Computed values

reaction Al(EtCp)(CH3)* → Al(CH3)* + (EtCp)* on Al/Ni-terminated NiAl(110); rev-vdW-DF2 (remark: this method missed its lab check); activation energy (E_a) relative to the adsorbed reactant state 0.35 eV
P21/c Hf₀.₅Zr₀.₅O₂ co-doped with 6.25% Al and 6.25% Y on the cation sublattice, charge-compensated by vacancies on 3.12% of O sites, zero stress, one Hf₁₄Zr₁₄Al₂Y₂O₆₂ special quasirandom structure (SQS); r2SCAN+rVV10; effective CN of Y 6.8; mean bond length at Y sites 2.257 Å; effective CN of O 3.3; mean bond length at O sites 2.114 Å
F-doped amorphous In-Zn-O (one F_O, In:Zn = 1:2), fourfold oxygen site, Zn–O bonds of 1.88, 1.92, 1.94 and 2.12 Å before substitution, ε_F at the CBM, ½F₂ and ½O₂ as references; HSE06 (remark: a learned potential made the glass; not checked against measurements; one site in one model); formation energy in charge state +1 -1.36 eV; formation energy in charge state -1 1.17 eV
bond-breaking step N₂H₄* → NH₂NH* + hydrogen adatom on rhodium (111) with a preadsorbed CH₂CHCH₂ density of 2.0 nm⁻², surface cell area 1.01 nm²; r2SCAN+rVV10//rev-vdW-DF2 (remark: not checked against measurements; the slab's lower magnetic state isn't used); reaction energy with each species adsorbed separately -0.59 eV
M-phase (P21/c) HfO₂ (010) film with 6 layers of metal ions and vacuum on both sides, 1 × (2 N replacing 3 O) per surface in a 26 Å² cell; one-shot HSE06 on r2SCAN+rVV10 orbitals and geometries (remark: not checked against measurements; the k-mesh can miss a band edge); ionisation potential averaged over the two faces 7.95 eV; EA (average of both surfaces) 4.24 eV; computed band-gap energy (counting any surface states) 3.71 eV
pristine Cu(111), ordered monolayer of the phosphonic acid C18H39O3P (R-PO(OH)2 → RPO3H* + ½ H2, R = octadecyl), packing density 3.64 molecules/nm², 1 per supercell; optB88-vdW on rev-vdW-DF2 geometries (remark: not checked against measurements); per-molecule reaction energy ΔE_r (from the uncoated surface and gaseous reactant, ΔE_r < 0 favorable) -3.49 eV
clean dimer-reconstructed Si(001)-2×1, four dimers per supercell, reaction PH3(g) → PH2* + H* (dissociative adsorption) at the two atoms of one dimer (bare Si and bare Si), 1.18 nm² surface cell; transition-state theory on rev-vdW-DF2//r2SCAN+rVV10 (remark: r2SCAN+rVV10 missed its lab check on barriers); log10 of the rate coefficient in s⁻¹ for crossing the barrier out of the adsorbed state at 1000 °C 10.2
amorphous mixed oxide of indium, gallium and zinc in the atomic proportions 4:2:3, O atom (bonded to 3 In and 1 Ga at 1.92 to 2.27 Å), no defects, quench #3; r2SCAN with semicore states (remark: such values missed their lab check; a learned potential made the glass); nuclear quadrupole coupling constant C_Q of ¹⁷O -1.99 MHz